DFT results

According to r2SCAN+rVV10, Hf₂TeSH₂Br₂ (space group Pm, monoclinic) (remark: doubtful: it includes the strain energy of another functional's geometry) has an E_mix (ref. HfSHBr and HfTeHBr, both R3m) of 3.675 meV per atom.